Calculated properties

| formula | space group | system | method | remark | result |
|---|---|---|---|---|---|
| the aqueous cleavage of the Nb-O bond of NbO(OH)2-ONbO(OH)2 (a cluster model of Nb2O5) by OH⁻ | - | 3 further explicit waters, etchant at 1 mol/L, hydrolysis | r2SCAN-D4/SMD//B3LYP-D4 | this method missed its lab check; rough, as its top isn't a saddle; the metal has fewer neighbors than in many solids, so may react far more easily than its film; the metal may hold too few waters; ωB97M-V's barriers on metals are below measured ones; forms with a further bridge, which can be much lower, were left out | Gibbs energy of activation at 25 °C taken as the largest increase from the reactants or any preceding minimum 28.3 kJ/mol; log10(k<sub>Eyring</sub>/s⁻¹) per bond at 25 °C with 1 mol/L etchant 7.8 |
| gas-phase ligand exchange between TaBr<sub>5</sub> and BCl<sub>3</sub> to form TaBr<sub>4</sub>Cl and BBrCl<sub>2</sub> | - | - | transition-state theory with Eckart tunneling on ωB97M-V//ωB97X-D3(BJ) | not checked against measurements | log10 of the high-pressure-limit rate constant (cm³ molecule⁻¹ s⁻¹) at 100 °C -16.4; log10 of the high-pressure-limit rate constant (cm³ molecule⁻¹ s⁻¹) at 200 °C -16.1; log10 of the high-pressure-limit rate constant (cm³ molecule⁻¹ s⁻¹) at 300 °C -15.9; log10 of the high-pressure-limit rate constant (cm³ molecule⁻¹ s⁻¹) at 400 °C -15.7 |
| Ta | Im-3m | La migration by the vacancy mechanism, on Ta's site, paired with a vacancy of Ta | r2SCAN meta-GGA | not checked against measurements | E<sub>m</sub> (3D) 1.60 eV; energy of the highest solute–vacancy exchange transition state above the lowest-energy solute–vacancy pair 1.60 eV; solute–vacancy binding energy (positive = attractive) 1.50 eV |
| V at the coincidence interface of Mo(110) with O-terminated α-quartz SiO2(0001) | - | one solute atom per 1.19 nm², matched at 17:6 surface cells, rotated by 4.7°, SiO2 strained by -0.9% and -4.3% | DFT (PBEsol) | the same calculation in r2SCAN missed its lab check; an idealized interface, with no sites tried inside the SiO2; the partner has distorted; the conductor would break within itself first; the fracture surfaces are metastable; the bare oxygen-rich face may have a lower form | free-surface minus interface segregation energy per solute atom (Rice-Wang, negative = embrittling), with the solute on the Mo fracture surface 0.48 eV |
| amorphous In2O3 | - | H atom (of a hydroxyl; nearest O at 0.968 and 2.20 Å; its O has In at 2.08 Å (which has 4 O), In at 2.31 Å (5 O)) at interstitial H (charge -1; as a hydroxyl; nearest metals In at 2.7 Å, In at 2.8 Å, In at 2.9 Å, In at 3.2 Å and In at 3.7 Å) | HSE06 on r2SCAN geometries | such values missed their lab check, which had only other elements; a learned potential made the glass; metals trap two of the electrons, and in HSE06 such forms are almost never as stable as charge +1 | electric quadrupole coupling constant C_Q of the ²H nucleus 0.293 MHz; quadrupole asymmetry parameter η 0.02 |
| alpha-quartz SiO<sub>2</sub> | P3<sub>2</sub>21 | B in an interstitial position (B<sub>i</sub>), μ<sub>tot</sub>(q = 0) = 1 μB, μ<sub>tot</sub>(q = -1) = 0 μB, q = -1 in a metastable atomic configuration | HSE06 + one-dimensional multiphonon theory | one charge is never the lowest (negative U); a lower electronic state was found; one vibration describes it poorly; such values missed their lab check badly, and real capture can be far faster | direct MPE electron capture cross section at room temperature (initial charge 0) 2e-16 cm²; direct MPE electron capture cross section at 150 K (initial charge 0) 2.8e-16 cm²; direct MPE electron capture cross section at 450 K (initial charge 0) 1.8e-16 cm²; direct multiphonon rate coefficient for electron capture at room temperature into the defect with initial charge q = 0 3.3e-09 cm³/s; apparent activation energy for thermally activated electron capture, from σ<sub>n</sub>(T) near 300 K, capture at charge 0 -0.01 eV |
| CH<sub>3</sub>CH<sub>2</sub>I* decomposition to C<sub>2</sub>H<sub>5</sub>* and I* on the (110) face of molybdenum carrying 2.3 acetylacetonate groups per square nanometer | - | 1.75 nm² cell, acac: acetylacetonate | optB88-vdW//rev-vdW-DF2 | the same calculation in rev-vdW-DF2 missed its lab check on clean surfaces' barriers; the layer has a lower arrangement that the search missed; any barrier to entering the layer is left out | TS energy vs. gas-phase reactant -0.37 eV |
| amorphous ternary oxide containing indium and gallium in a mole ratio of 1 to 5 | - | O atom (bonded to 1 In and 3 Ga; 3.19 Å from the defect) at an O vacancy (charge 0; the missing O was bonded to 3 Ga; nearest metals Ga at 1.5 Å, Ga at 2.0 Å, Ga at 2.1 Å, In at 3.5 Å and Ga at 3.7 Å) | LAK on r2SCAN geometries | such values missed their lab check; a learned potential made the glass | NQCC C_Q for ¹⁷O -2.26 MHz |
| interstitial B at the Σ9 (221)[1-10] symmetric tilt grain boundary in CsCl-type NiAl | - | GB doped with 1 B per 0.25 nm², tension along z (GB normal) at 0 K, ε<sub>xx</sub> = ε<sub>yy</sub> = 0, 56-site bicrystal, min. width 4.0 Å, inter-GB distance 14 Å, ε<sub>zz</sub> referred to the undoped bicrystal length, σ<sub>zz</sub> > 0 for tension | RPBE | a lower structure of the boundary may exist; not fully relaxed; a rearranged structure's, as it has already given way in part | normal stress under 27% tensile strain 11.3 GPa |
| protolysis of CpRh(CO)2 by CH<sub>3</sub>SH in the gas phase, giving Rh(CH<sub>3</sub>S)(CO)<sub>2</sub> and cyclopentadiene | - | - | CCSD(T)//ωB97X-D3(BJ) | the same calculation in ωB97M-V missed its lab check on transition metals' reaction enthalpies | enthalpy change from reactants to products at 298 K 108.4 kJ/mol |
| crystalline InAlP<sub>2</sub> (P-4m2) with 6.8×10²⁰ cm⁻³ of Be impurities at 6.25% Al-site occupancy | - | ordered alloy, periodically repeated neutral dopants, lattice constants fixed at the undoped r2SCAN values, no SOC | r2SCAN meta-GGA | the same calculation in HSE06 missed its lab check | c-axis optical mass m*<sub>opt</sub> (undoped host, rigid bands, same hole concentration) 0.747 mₑ; optical effective mass perpendicular to the c axis of the undoped host in the rigid-band approximation at the same hole concentration 0.625 mₑ |
| single palladium adatom supported on monolayer HfS<sub>2</sub> in the 1T phase | - | without surface reaction | rev-vdW-DF2 | the same calculation in r2SCAN+rVV10 missed its lab check | −E<sub>ads</sub>, relative to the free atom (positive for stable adsorption) 3.40 eV |
| monoclinic HfO2 | P21/c | Os on Hf's site, charge -2, atom: O with 3 Hf at 2.12 to 2.23 Å and 1 Os at 2.33 Å, 2.3 Å from the defect | PBEsol ΔSCF on r2SCAN geometries | such values missed their lab check | O 1s core-level shift relative to the same site in the perfect crystal -0.75 eV; O 1s binding energy minus its site-averaged value in the defect-free lattice -0.51 eV |
| gas-phase reaction Ga(C<sub>2</sub>H<sub>5</sub>)<sub>2</sub>(OH) + H<sub>2</sub>O → Ga(C<sub>2</sub>H<sub>5</sub>)(OH)<sub>2</sub> + C<sub>2</sub>H<sub>6</sub> | - | - | CCSD(T)//ωB97X-D3(BJ) | the same calculation in ωB97M-V missed its lab check on activation energies; its basis overbinds saddles with such heavy atoms, so the barrier is probably too low | enthalpy of the singlet transition state relative to the separated reactants at 298 K 54.1 kJ/mol |
| sliding vdW homobilayer of GaS (0° twist, initial stacking AbbA BccB, final stacking AbbA CaaC) | - | with +2% biaxial strain applied, stacking notation starts at the bottom, capitals mark anions | r2SCAN+rVV10 | not checked against measurements | a (fixed at the monolayer value for the given strain) 3.648 Å; shift in the vacuum electrostatic potential step, Δ(V<sub>above</sub> − V<sub>below</sub>) 9.5 mV; reversible 2D polarisation P<sub>⊥</sub> (half the absolute change in perpendicular dipole moment per unit area) 0.042 pC/m; interlayer E<sub>bind</sub> 15.04 meV Å⁻²; barrier to relative in-plane translation of the layers 14.95 meV per unit cell; interlayer sliding barrier per unit area 1.297 meV Å⁻² |
| amorphous ternary oxide containing indium and zinc in a mole ratio of 1 to 5 | - | Zn atom (bonded to 4 O; to 5 O without the defect; 3.05 Å from the defect) at interstitial H (charge +1; as a hydroxyl; nearest metals Zn at 2.2 Å, Zn at 2.4 Å, Zn at 2.6 Å, Zn at 2.7 Å and In at 2.8 Å) | r2SCAN meta-GGA | not checked against measurements; a learned potential made the glass; without the cell's charged background, about 0.2 eV higher per unit of positive charge; with the core hole its sign may differ | initial-state chemical shift of the Zn 1s binding energy from its mean in the defect-free film -0.05 eV; Zn 1s BE shift (initial state only, same atom, defective minus pristine) 0.20 eV |